Relaxed structures from a DFT study of Bi at the Σ7 (321)[-111] symmetric tilt grain boundary in fcc Cu

They can include metastable forms and reference structures, such as a clean host or a free molecule. Learned potentials proposed many of the starting structures, and made any amorphous part.

A periodic cell (BiCu199), relaxed in r2SCAN with the first 32 atoms held:
200
Lattice="8.2576 -3.8621 0 8.2576 7.7243 0 0 0 24.3917" pbc="T T T"
Cu 5.228 -0.902 0.662
Cu 3.164 2.96 0.662
Cu 9.357 2.96 0.662
Cu 7.293 6.822 0.662
Cu 3.298 0.558 1.048
Cu 9.491 0.558 1.048
Cu 7.427 4.42 1.048
Cu 13.62 4.42 1.048
Cu 9.492 -2.159 1.667
Cu 7.427 1.703 1.667
Cu 13.621 1.704 1.667
Cu 11.556 5.566 1.667
Cu 7.43 -0.774 1.836
Cu 5.365 3.088 1.836
Cu 11.559 3.088 1.836
Cu 9.494 6.95 1.836
Cu 4.968 -0.919 22.712
Cu 11.162 -0.919 22.712
Cu 9.097 2.943 22.712
Cu 15.29 2.943 22.712
Cu 6.919 -2.384 23.582
Cu 4.854 1.478 23.582
Cu 11.048 1.478 23.582
Cu 8.983 5.34 23.582
Cu 0.879 0.191 23.867
Cu 7.073 0.191 23.867
Cu 5.008 4.053 23.867
Cu 11.202 4.053 23.867
Cu 2.865 -1.233 23.986
Cu 9.059 -1.233 23.986
Cu 6.994 2.629 23.986
Cu 13.188 2.629 23.986
Cu 7.428 -3.177 2.488
Cu 5.363 0.686 2.487
Cu 11.556 0.684 2.488
Cu 9.49 4.549 2.485
Cu 5.38 -1.776 2.996
Cu 3.316 2.084 3.003
Cu 9.509 2.084 2.994
Cu 7.443 5.947 2.998
Cu 3.281 -0.408 3.407
Cu 9.474 -0.41 3.406
Cu 7.407 3.451 3.402
Cu 13.602 3.452 3.404
Cu 1.229 0.922 3.942
Cu 7.422 0.92 3.933
Cu 5.354 4.777 3.938
Cu 11.548 4.783 3.934
Cu 7.429 -1.529 4.362
Cu 5.364 2.329 4.369
Cu 11.558 2.331 4.361
Cu 9.494 6.198 4.361
Cu 5.345 -0.137 4.873
Cu 11.538 -0.143 4.877
Cu 9.472 3.722 4.864
Cu 15.667 3.723 4.872
Cu 9.483 1.237 5.345
Cu 7.414 5.093 5.345
Cu 13.608 5.097 5.343
Cu 3.288 1.233 5.367
Cu 3.282 -1.25 5.798
Cu 9.474 -1.25 5.799
Cu 7.41 2.61 5.791
Cu 13.605 2.605 5.791
Cu 1.22 0.114 6.297
Cu 7.412 0.121 6.284
Cu 5.345 3.969 6.298
Cu 11.541 3.976 6.282
Cu 7.404 -2.35 6.769
Cu 5.337 1.508 6.795
Cu 11.539 1.51 6.775
Cu 9.467 5.368 6.763
Cu 5.34 -0.956 7.235
Cu 9.473 2.909 7.232
Cu 7.407 6.755 7.234
Cu 3.277 2.906 7.253
Cu 9.479 0.416 7.711
Cu 7.4 4.266 7.715
Cu 13.595 4.253 7.705
Cu 3.281 0.388 7.755
Cu 9.462 -2.096 8.164
Cu 7.403 1.785 8.154
Cu 13.595 1.769 8.165
Cu 11.509 5.624 8.16
Cu 7.401 -0.692 8.656
Cu 5.343 3.148 8.703
Cu 11.533 3.145 8.667
Cu 9.469 6.982 8.676
Cu 7.372 -3.187 9.163
Cu 11.529 0.729 9.229
Cu 9.405 4.566 9.197
Cu 5.311 0.704 9.251
Cu 5.294 -1.786 9.531
Cu 3.299 2.104 9.578
Cu 9.492 2.12 9.582
Cu 7.406 5.974 9.598
Cu 9.522 -0.448 10.031
Cu 3.255 -0.526 10.148
Cu 7.385 3.411 10.072
Cu 13.561 3.382 10.082
Cu 1.225 0.851 10.474
Cu 7.392 1.053 10.493
Cu 11.398 4.749 10.486
Cu 5.317 4.812 10.513
Cu 5.461 2.438 11.45
Cu 11.672 2.423 11.466
Cu 9.541 6.24 11.456
Bi 7.494 -1.464 11.585
Cu 11.511 -0.15 11.676
Cu 5.177 -0.098 11.725
Cu 9.385 3.654 11.68
Cu 13.375 5.092 11.746
Cu 9.523 1.231 11.777
Cu 3.244 1.285 11.766
Cu 15.501 3.559 11.752
Cu 7.409 5.047 11.779
Cu 1.048 0.799 12.915
Cu 7.173 0.984 12.906
Cu 11.251 4.706 12.882
Cu 5.132 4.758 12.877
Cu 3.015 -0.592 13.219
Cu 7.095 3.332 13.324
Cu 13.289 3.314 13.299
Cu 9.251 -0.478 13.411
Cu 5.033 -1.77 13.911
Cu 2.997 2.125 13.895
Cu 9.171 2.131 13.891
Cu 7.097 5.972 13.892
Cu 5.024 0.726 14.13
Cu 11.252 0.766 14.094
Cu 9.138 4.589 14.11
Cu 7.096 -3.169 14.187
Cu 5.035 3.164 14.73
Cu 11.222 3.16 14.745
Cu 9.168 6.988 14.742
Cu 7.097 -0.693 14.753
Cu 9.14 -2.109 15.245
Cu 13.27 1.765 15.241
Cu 11.197 5.619 15.225
Cu 7.072 1.772 15.256
Cu 2.965 0.384 15.635
Cu 9.162 0.419 15.698
Cu 7.097 4.262 15.674
Cu 13.287 4.251 15.677
Cu 5.018 -0.941 16.179
Cu 11.208 -0.932 16.167
Cu 9.149 2.93 16.183
Cu 15.344 2.913 16.188
Cu 7.07 -2.344 16.625
Cu 4.999 1.517 16.609
Cu 11.206 1.521 16.617
Cu 9.139 5.373 16.621
Cu 0.886 0.125 17.119
Cu 7.076 0.132 17.13
Cu 5.014 3.989 17.117
Cu 11.21 3.994 17.123
Cu 2.942 -1.243 17.589
Cu 9.134 -1.241 17.6
Cu 7.069 2.62 17.605
Cu 13.267 2.618 17.604
Cu 2.938 1.244 18.027
Cu 7.07 5.104 18.047
Cu 13.262 5.108 18.049
Cu 9.135 1.25 18.052
Cu 4.995 -0.119 18.537
Cu 11.19 -0.12 18.534
Cu 9.127 3.743 18.544
Cu 15.319 3.742 18.543
Cu 7.066 -1.512 19.028
Cu 4.998 2.347 19.021
Cu 11.196 2.351 19.026
Cu 9.131 6.212 19.024
Cu 9.122 -2.908 19.482
Cu 7.055 0.954 19.489
Cu 13.249 0.952 19.484
Cu 11.185 4.818 19.485
Cu 2.921 -0.396 19.967
Cu 9.115 -0.397 19.974
Cu 7.049 3.464 19.976
Cu 13.243 3.465 19.978
Cu 4.99 -1.77 20.401
Cu 2.926 2.09 20.393
Cu 9.119 2.092 20.402
Cu 7.055 5.953 20.4
Cu 7.04 -3.139 20.928
Cu 4.973 0.723 20.925
Cu 11.168 0.723 20.924
Cu 9.104 4.587 20.928
Cu 7.062 -0.706 21.465
Cu 4.996 3.156 21.461
Cu 11.191 3.157 21.464
Cu 9.127 7.019 21.463
Cu 9.091 -2.098 21.802
Cu 7.023 1.763 21.806
Cu 13.217 1.763 21.804
Cu 11.154 5.628 21.803
Cu 2.909 0.501 22.337
Cu 9.101 0.501 22.34
Cu 7.036 4.363 22.34
Cu 13.229 4.364 22.342

A periodic cell (BiCu199), relaxed in r2SCAN with the first 32 atoms held:
200
Lattice="8.2576 -3.8621 0 8.2576 7.7243 0 0 0 24.3917" pbc="T T T"
Cu 5.228 -0.902 0.662
Cu 3.164 2.96 0.662
Cu 9.357 2.96 0.662
Cu 7.293 6.822 0.662
Cu 3.298 0.558 1.048
Cu 9.491 0.558 1.048
Cu 7.427 4.42 1.048
Cu 13.62 4.42 1.048
Cu 9.492 -2.159 1.667
Cu 7.427 1.703 1.667
Cu 13.621 1.704 1.667
Cu 11.556 5.566 1.667
Cu 7.43 -0.774 1.836
Cu 5.365 3.088 1.836
Cu 11.559 3.088 1.836
Cu 9.494 6.95 1.836
Cu 4.968 -0.919 22.712
Cu 11.162 -0.919 22.712
Cu 9.097 2.943 22.712
Cu 15.29 2.943 22.712
Cu 6.919 -2.384 23.582
Cu 4.854 1.478 23.582
Cu 11.048 1.478 23.582
Cu 8.983 5.34 23.582
Cu 0.879 0.191 23.867
Cu 7.073 0.191 23.867
Cu 5.008 4.053 23.867
Cu 11.202 4.053 23.867
Cu 2.865 -1.233 23.986
Cu 9.059 -1.233 23.986
Cu 6.994 2.629 23.986
Cu 13.188 2.629 23.986
Cu 7.428 -3.178 2.486
Cu 5.365 0.687 2.488
Cu 11.561 0.685 2.487
Cu 9.494 4.546 2.485
Cu 5.382 -1.776 2.995
Cu 3.322 2.085 2.997
Cu 9.515 2.086 2.995
Cu 7.448 5.941 3.001
Cu 3.283 -0.41 3.4
Cu 9.481 -0.409 3.401
Cu 7.417 3.451 3.41
Cu 13.609 3.45 3.402
Cu 1.233 0.915 3.932
Cu 7.428 0.922 3.934
Cu 5.368 4.781 3.942
Cu 11.557 4.778 3.93
Cu 7.436 -1.53 4.354
Cu 5.376 2.334 4.37
Cu 11.571 2.334 4.357
Cu 9.5 6.187 4.362
Cu 5.353 -0.138 4.867
Cu 11.553 -0.139 4.87
Cu 9.488 3.722 4.872
Cu 15.677 3.715 4.867
Cu 3.298 1.233 5.34
Cu 9.493 1.236 5.339
Cu 13.621 5.093 5.34
Cu 7.43 5.091 5.367
Cu 3.291 -1.259 5.78
Cu 9.487 -1.256 5.78
Cu 7.428 2.611 5.806
Cu 13.624 2.61 5.795
Cu 1.227 0.104 6.282
Cu 7.422 0.115 6.278
Cu 5.369 3.975 6.308
Cu 11.561 3.979 6.288
Cu 7.419 -2.362 6.755
Cu 5.359 1.51 6.779
Cu 11.556 1.522 6.756
Cu 9.484 5.366 6.785
Cu 5.351 -0.966 7.223
Cu 3.3 2.896 7.227
Cu 9.497 2.909 7.238
Cu 7.429 6.764 7.25
Cu 3.284 0.387 7.689
Cu 9.489 0.399 7.69
Cu 13.629 4.268 7.716
Cu 7.434 4.251 7.765
Cu 9.467 -2.1 8.143
Cu 11.55 5.631 8.147
Cu 7.422 1.764 8.172
Cu 13.63 1.775 8.164
Cu 7.396 -0.732 8.63
Cu 5.377 3.134 8.718
Cu 11.571 3.164 8.69
Cu 9.493 7.011 8.682
Cu 11.558 0.719 9.115
Cu 7.405 -3.145 9.223
Cu 5.294 0.689 9.185
Cu 9.477 4.576 9.237
Cu 3.266 2.044 9.531
Cu 9.519 2.103 9.547
Cu 5.376 -1.765 9.577
Cu 7.467 5.973 9.594
Cu 9.382 -0.462 10.015
Cu 3.277 -0.489 10.052
Cu 13.635 3.391 10.073
Cu 7.454 3.331 10.166
Cu 7.306 0.844 10.464
Cu 1.191 0.932 10.505
Cu 5.436 4.829 10.506
Cu 11.547 4.848 10.496
Cu 5.528 2.287 11.354
Cu 11.674 2.559 11.351
Cu 9.64 6.306 11.424
Cu 7.542 -1.484 11.453
Cu 5.283 -0.256 11.66
Cu 9.228 1.342 11.743
Cu 9.48 3.734 11.663
Cu 15.64 3.679 11.668
Bi 11.446 -0.135 11.767
Cu 3.311 1.106 11.796
Cu 7.516 5.119 11.798
Cu 13.641 5.058 11.775
Cu 7.102 0.838 12.868
Cu 0.972 0.888 12.88
Cu 11.332 4.745 12.869
Cu 5.279 4.82 12.936
Cu 7.14 3.245 13.186
Cu 2.911 -0.592 13.329
Cu 13.282 3.328 13.311
Cu 9.076 -0.516 13.352
Cu 5.004 -1.734 13.873
Cu 9.167 2.106 13.918
Cu 7.129 6.056 13.886
Cu 2.899 2.045 13.966
Cu 7.069 -3.079 14.068
Cu 4.971 0.723 14.084
Cu 9.149 4.614 14.056
Cu 11.218 0.719 14.33
Cu 5.024 3.144 14.715
Cu 11.211 3.165 14.738
Cu 7.04 -0.694 14.758
Cu 9.143 7.041 14.755
Cu 7.045 1.765 15.208
Cu 11.177 5.609 15.244
Cu 9.087 -2.095 15.262
Cu 13.273 1.786 15.258
Cu 7.089 4.26 15.593
Cu 2.942 0.371 15.699
Cu 9.124 0.398 15.704
Cu 13.278 4.274 15.659
Cu 11.188 -0.955 16.219
Cu 4.99 -0.946 16.176
Cu 9.131 2.933 16.173
Cu 15.327 2.943 16.177
Cu 7.047 -2.339 16.628
Cu 4.988 1.512 16.598
Cu 9.113 5.378 16.6
Cu 11.185 1.535 16.663
Cu 0.867 0.131 17.135
Cu 7.053 0.136 17.125
Cu 5.002 3.992 17.104
Cu 11.195 3.996 17.127
Cu 2.922 -1.251 17.607
Cu 9.113 -1.243 17.622
Cu 7.056 2.626 17.571
Cu 13.255 2.631 17.605
Cu 7.054 5.106 18.014
Cu 13.248 5.108 18.048
Cu 2.925 1.238 18.059
Cu 9.114 1.251 18.057
Cu 4.98 -0.12 18.535
Cu 9.113 3.744 18.534
Cu 15.306 3.745 18.544
Cu 11.177 -0.117 18.555
Cu 7.049 -1.509 19.033
Cu 4.991 2.351 19.01
Cu 11.184 2.357 19.04
Cu 9.114 6.208 19.021
Cu 9.108 -2.91 19.496
Cu 7.042 0.96 19.482
Cu 13.241 0.957 19.477
Cu 11.174 4.817 19.491
Cu 2.909 -0.401 19.98
Cu 9.103 -0.394 19.985
Cu 7.042 3.467 19.958
Cu 13.236 3.468 19.979
Cu 4.98 -1.768 20.402
Cu 2.919 2.091 20.402
Cu 9.108 2.094 20.403
Cu 7.045 5.951 20.392
Cu 7.031 -3.137 20.931
Cu 4.967 0.725 20.923
Cu 11.161 0.726 20.933
Cu 9.096 4.585 20.924
Cu 7.056 -0.702 21.466
Cu 4.994 3.159 21.454
Cu 11.187 3.158 21.468
Cu 9.119 7.017 21.463
Cu 9.083 -2.099 21.808
Cu 7.019 1.768 21.801
Cu 13.215 1.763 21.803
Cu 11.147 5.625 21.808
Cu 2.904 0.501 22.341
Cu 9.096 0.504 22.345
Cu 7.034 4.361 22.335
Cu 13.227 4.365 22.343

A periodic cell (BiCu199), relaxed in r2SCAN with the first 32 atoms held:
200
Lattice="8.2576 -3.8621 0 8.2576 7.7243 0 0 0 24.3917" pbc="T T T"
Cu 5.228 -0.902 0.662
Cu 3.164 2.96 0.662
Cu 9.357 2.96 0.662
Cu 7.293 6.822 0.662
Cu 3.298 0.558 1.048
Cu 9.491 0.558 1.048
Cu 7.427 4.42 1.048
Cu 13.62 4.42 1.048
Cu 9.492 -2.159 1.667
Cu 7.427 1.703 1.667
Cu 13.621 1.704 1.667
Cu 11.556 5.566 1.667
Cu 7.43 -0.774 1.836
Cu 5.365 3.088 1.836
Cu 11.559 3.088 1.836
Cu 9.494 6.95 1.836
Cu 4.968 -0.919 22.712
Cu 11.162 -0.919 22.712
Cu 9.097 2.943 22.712
Cu 15.29 2.943 22.712
Cu 6.919 -2.384 23.582
Cu 4.854 1.478 23.582
Cu 11.048 1.478 23.582
Cu 8.983 5.34 23.582
Cu 0.879 0.191 23.867
Cu 7.073 0.191 23.867
Cu 5.008 4.053 23.867
Cu 11.202 4.053 23.867
Cu 2.865 -1.233 23.986
Cu 9.059 -1.233 23.986
Cu 6.994 2.629 23.986
Cu 13.188 2.629 23.986
Cu 7.427 -3.175 2.486
Cu 5.361 0.689 2.485
Cu 11.555 0.687 2.487
Cu 9.489 4.552 2.484
Cu 5.378 -1.771 2.994
Cu 3.314 2.088 3.002
Cu 9.509 2.089 2.993
Cu 7.441 5.948 2.998
Cu 3.277 -0.403 3.406
Cu 9.473 -0.405 3.404
Cu 7.405 3.455 3.401
Cu 13.599 3.456 3.401
Cu 1.227 0.928 3.942
Cu 7.42 0.928 3.932
Cu 5.353 4.782 3.938
Cu 11.544 4.79 3.934
Cu 7.428 -1.519 4.355
Cu 5.362 2.337 4.37
Cu 11.555 2.339 4.361
Cu 9.488 6.205 4.363
Cu 5.341 -0.127 4.867
Cu 11.537 -0.132 4.876
Cu 9.469 3.733 4.861
Cu 15.665 3.729 4.865
Cu 9.48 1.246 5.341
Cu 7.41 5.097 5.348
Cu 13.602 5.106 5.336
Cu 3.285 1.245 5.363
Cu 3.274 -1.238 5.793
Cu 9.473 -1.238 5.795
Cu 7.406 2.619 5.793
Cu 13.598 2.615 5.784
Cu 1.217 0.128 6.302
Cu 7.406 0.134 6.28
Cu 5.343 3.981 6.303
Cu 11.533 3.989 6.283
Cu 7.399 -2.339 6.751
Cu 5.335 1.522 6.796
Cu 11.531 1.523 6.777
Cu 9.46 5.384 6.773
Cu 5.329 -0.943 7.223
Cu 9.467 2.925 7.221
Cu 7.401 6.767 7.221
Cu 3.275 2.921 7.255
Cu 3.279 0.414 7.744
Cu 9.469 0.426 7.706
Cu 7.398 4.265 7.73
Cu 13.588 4.271 7.692
Cu 9.458 -2.071 8.163
Cu 7.391 1.794 8.166
Cu 13.586 1.785 8.157
Cu 11.51 5.651 8.155
Cu 7.389 -0.682 8.633
Cu 5.336 3.16 8.714
Cu 11.532 3.169 8.672
Cu 9.468 7.025 8.688
Cu 7.373 -3.17 9.139
Cu 11.508 0.745 9.227
Cu 9.425 4.589 9.203
Cu 5.314 0.721 9.25
Cu 5.302 -1.76 9.532
Cu 9.468 2.143 9.538
Cu 3.276 2.118 9.589
Cu 7.405 5.979 9.557
Cu 9.458 -0.429 10.041
Cu 3.256 -0.473 10.113
Cu 7.396 3.398 10.12
Cu 13.582 3.409 10.063
Cu 1.162 0.952 10.503
Cu 7.392 0.97 10.512
Cu 5.331 4.832 10.499
Cu 11.469 4.797 10.486
Cu 7.311 -1.526 10.978
Cu 9.556 6.248 11.29
Cu 5.457 2.42 11.403
Cu 11.73 2.468 11.451
Cu 11.574 -0.138 11.614
Cu 15.53 3.716 11.637
Cu 5.289 -0.163 11.688
Cu 9.592 1.37 11.729
Cu 9.406 3.741 11.666
Cu 13.512 5.119 11.749
Cu 3.296 1.234 11.779
Cu 7.413 5.154 11.754
Bi 9.006 -0.816 12.936
Cu 1.019 0.446 12.855
Cu 7.07 1.057 12.882
Cu 11.32 4.678 12.868
Cu 5.146 4.778 12.866
Cu 3.076 -0.654 13.226
Cu 13.347 3.324 13.279
Cu 7.13 3.4 13.281
Cu 5.08 -1.798 13.912
Cu 3.022 2.053 13.924
Cu 9.165 2.179 13.879
Cu 7.148 6.006 13.886
Cu 5.016 0.687 14.132
Cu 11.24 0.73 14.076
Cu 9.186 4.613 14.106
Cu 7.122 -3.16 14.165
Cu 5.053 3.148 14.696
Cu 11.251 3.128 14.725
Cu 7.042 -0.667 14.813
Cu 9.2 6.957 14.847
Cu 13.29 1.747 15.219
Cu 7.085 1.792 15.243
Cu 11.23 5.583 15.235
Cu 9.155 -2.16 15.299
Cu 2.986 0.351 15.668
Cu 9.172 0.404 15.668
Cu 13.31 4.226 15.675
Cu 7.121 4.267 15.656
Cu 5.018 -0.969 16.201
Cu 11.229 -0.947 16.171
Cu 9.17 2.912 16.179
Cu 15.356 2.904 16.2
Cu 7.078 -2.356 16.639
Cu 5.019 1.504 16.601
Cu 11.22 1.498 16.6
Cu 9.158 5.34 16.655
Cu 7.09 0.135 17.142
Cu 5.035 3.975 17.104
Cu 11.229 3.968 17.122
Cu 0.896 0.108 17.167
Cu 2.95 -1.266 17.607
Cu 9.146 -1.245 17.606
Cu 7.086 2.618 17.599
Cu 13.277 2.597 17.597
Cu 2.951 1.236 18.037
Cu 9.15 1.238 18.046
Cu 7.082 5.093 18.052
Cu 13.272 5.087 18.055
Cu 5.004 -0.129 18.541
Cu 11.206 -0.128 18.534
Cu 9.14 3.724 18.551
Cu 15.323 3.729 18.555
Cu 7.072 -1.518 19.034
Cu 5.011 2.339 19.014
Cu 11.207 2.336 19.021
Cu 9.137 6.198 19.045
Cu 9.126 -2.912 19.499
Cu 13.259 0.942 19.482
Cu 7.066 0.951 19.492
Cu 11.191 4.802 19.49
Cu 2.927 -0.403 19.973
Cu 9.125 -0.402 19.976
Cu 7.058 3.456 19.977
Cu 13.248 3.453 19.979
Cu 4.993 -1.778 20.402
Cu 2.935 2.086 20.395
Cu 9.128 2.083 20.403
Cu 7.058 5.944 20.405
Cu 7.041 -3.142 20.933
Cu 4.98 0.719 20.925
Cu 11.175 0.718 20.925
Cu 9.107 4.579 20.933
Cu 7.065 -0.709 21.467
Cu 5.001 3.151 21.46
Cu 11.194 3.151 21.465
Cu 9.13 7.015 21.47
Cu 9.093 -2.099 21.807
Cu 7.028 1.76 21.808
Cu 13.22 1.758 21.805
Cu 11.156 5.624 21.805
Cu 2.911 0.5 22.338
Cu 9.104 0.499 22.341
Cu 7.037 4.361 22.342
Cu 13.23 4.363 22.342

A periodic cell (BiCu199), relaxed in r2SCAN with the first 32 atoms held:
200
Lattice="8.2576 -3.8621 0 8.2576 7.7243 0 0 0 24.3917" pbc="T T T"
Cu 5.228 -0.902 0.662
Cu 3.164 2.96 0.662
Cu 9.357 2.96 0.662
Cu 7.293 6.822 0.662
Cu 3.298 0.558 1.048
Cu 9.491 0.558 1.048
Cu 7.427 4.42 1.048
Cu 13.62 4.42 1.048
Cu 9.492 -2.159 1.667
Cu 7.427 1.703 1.667
Cu 13.621 1.704 1.667
Cu 11.556 5.566 1.667
Cu 7.43 -0.774 1.836
Cu 5.365 3.088 1.836
Cu 11.559 3.088 1.836
Cu 9.494 6.95 1.836
Cu 4.968 -0.919 22.712
Cu 11.162 -0.919 22.712
Cu 9.097 2.943 22.712
Cu 15.29 2.943 22.712
Cu 6.919 -2.384 23.582
Cu 4.854 1.478 23.582
Cu 11.048 1.478 23.582
Cu 8.983 5.34 23.582
Cu 0.879 0.191 23.867
Cu 7.073 0.191 23.867
Cu 5.008 4.053 23.867
Cu 11.202 4.053 23.867
Cu 2.865 -1.233 23.986
Cu 9.059 -1.233 23.986
Cu 6.994 2.629 23.986
Cu 13.188 2.629 23.986
Cu 7.423 -3.178 2.482
Cu 5.362 0.684 2.485
Cu 11.556 0.683 2.484
Cu 9.49 4.542 2.48
Cu 5.375 -1.781 2.997
Cu 3.315 2.084 2.999
Cu 9.51 2.077 2.994
Cu 7.439 5.941 2.991
Cu 3.278 -0.41 3.405
Cu 9.473 -0.412 3.407
Cu 7.406 3.447 3.401
Cu 13.595 3.444 3.403
Cu 1.222 0.922 3.923
Cu 7.42 0.921 3.932
Cu 5.352 4.772 3.934
Cu 11.543 4.769 3.933
Cu 9.489 6.185 4.34
Cu 7.423 -1.532 4.357
Cu 5.363 2.326 4.367
Cu 11.556 2.318 4.369
Cu 5.338 -0.144 4.868
Cu 11.536 -0.145 4.874
Cu 9.47 3.701 4.857
Cu 15.655 3.715 4.855
Cu 7.407 5.085 5.336
Cu 13.601 5.08 5.342
Cu 3.285 1.231 5.351
Cu 9.479 1.225 5.354
Cu 3.273 -1.27 5.786
Cu 9.468 -1.253 5.797
Cu 7.406 2.612 5.796
Cu 13.594 2.592 5.796
Cu 1.213 0.101 6.235
Cu 7.405 0.124 6.269
Cu 5.338 3.969 6.295
Cu 11.539 3.95 6.29
Cu 9.461 5.327 6.723
Cu 7.394 -2.362 6.758
Cu 5.336 1.506 6.787
Cu 11.52 1.491 6.804
Cu 5.319 -0.976 7.213
Cu 3.266 2.902 7.247
Cu 9.463 2.886 7.241
Cu 7.394 6.753 7.209
Cu 3.284 0.377 7.715
Cu 9.454 0.391 7.75
Cu 13.594 4.24 7.719
Cu 7.384 4.269 7.725
Cu 9.461 -2.155 8.125
Cu 7.388 1.785 8.172
Cu 13.574 1.768 8.177
Cu 11.514 5.587 8.155
Cu 9.487 6.955 8.528
Cu 7.333 -0.683 8.597
Cu 11.516 3.132 8.71
Cu 5.33 3.155 8.691
Cu 7.373 -3.164 9.19
Cu 5.304 0.697 9.224
Cu 9.386 4.578 9.183
Cu 11.449 0.71 9.264
Cu 5.332 -1.784 9.537
Cu 3.333 2.085 9.547
Cu 9.443 2.161 9.591
Cu 7.414 6.02 9.569
Cu 3.289 -0.549 10.076
Cu 7.353 3.401 10.105
Cu 13.566 3.392 10.103
Cu 7.307 1 10.531
Cu 5.257 4.799 10.501
Cu 11.355 4.774 10.52
Bi 9.17 -1.031 10.577
Cu 1.059 0.146 10.654
Cu 5.436 2.423 11.522
Cu 11.674 2.46 11.494
Cu 5.25 -0.122 11.677
Cu 3.205 1.215 11.712
Cu 9.349 3.717 11.708
Cu 7.304 5.127 11.718
Cu 13.392 5.134 11.715
Cu 11.559 -0.14 11.75
Cu 9.528 1.31 11.781
Cu 15.435 3.718 11.807
Cu 9.37 6.164 12.319
Cu 7.177 -1.504 12.417
Cu 9.244 -2.933 12.938
Cu 7.197 0.965 12.904
Cu 11.303 4.712 12.923
Cu 5.148 4.799 12.89
Cu 3.074 -0.513 13.309
Cu 13.339 3.349 13.305
Cu 7.151 3.357 13.277
Cu 9.235 -0.446 13.42
Cu 5.098 -1.758 13.891
Cu 3.029 2.126 13.862
Cu 9.199 2.128 13.922
Cu 7.162 5.969 13.89
Cu 5.074 0.741 14.125
Cu 11.273 0.759 14.136
Cu 9.189 4.552 14.219
Cu 7.13 -3.173 14.259
Cu 5.075 3.17 14.705
Cu 7.134 -0.678 14.784
Cu 11.27 3.154 14.767
Cu 9.218 7.016 14.755
Cu 13.317 1.778 15.243
Cu 11.252 5.634 15.246
Cu 9.182 -2.079 15.273
Cu 7.108 1.792 15.252
Cu 3.006 0.414 15.662
Cu 9.195 0.428 15.724
Cu 7.123 4.259 15.681
Cu 13.316 4.262 15.695
Cu 5.046 -0.933 16.182
Cu 11.249 -0.925 16.162
Cu 9.181 2.928 16.213
Cu 15.375 2.913 16.199
Cu 5.039 1.529 16.608
Cu 11.243 1.526 16.634
Cu 9.171 5.384 16.642
Cu 7.099 -2.337 16.657
Cu 0.914 0.135 17.125
Cu 7.103 0.142 17.139
Cu 5.043 3.995 17.114
Cu 11.235 4.001 17.135
Cu 2.967 -1.231 17.602
Cu 9.163 -1.232 17.619
Cu 7.096 2.623 17.616
Cu 13.291 2.623 17.614
Cu 2.967 1.255 18.037
Cu 9.16 1.254 18.072
Cu 7.093 5.106 18.055
Cu 13.283 5.116 18.058
Cu 5.017 -0.111 18.543
Cu 11.215 -0.115 18.541
Cu 9.147 3.749 18.56
Cu 15.34 3.744 18.554
Cu 7.085 -1.505 19.042
Cu 5.021 2.354 19.023
Cu 11.215 2.357 19.035
Cu 9.149 6.219 19.035
Cu 9.14 -2.905 19.488
Cu 7.072 0.957 19.498
Cu 13.267 0.955 19.487
Cu 11.203 4.824 19.492
Cu 2.937 -0.391 19.975
Cu 9.131 -0.394 19.986
Cu 7.064 3.468 19.985
Cu 13.259 3.47 19.983
Cu 5.003 -1.765 20.405
Cu 2.941 2.095 20.397
Cu 9.132 2.095 20.411
Cu 7.066 5.955 20.405
Cu 7.05 -3.135 20.934
Cu 4.985 0.728 20.929
Cu 11.179 0.726 20.929
Cu 9.113 4.591 20.936
Cu 7.07 -0.703 21.473
Cu 5.004 3.158 21.466
Cu 11.199 3.16 21.469
Cu 9.134 7.022 21.469
Cu 9.098 -2.097 21.805
Cu 7.03 1.766 21.809
Cu 13.224 1.765 21.805
Cu 11.162 5.63 21.805
Cu 2.913 0.504 22.34
Cu 9.106 0.504 22.346
Cu 7.039 4.366 22.346
Cu 13.234 4.366 22.345
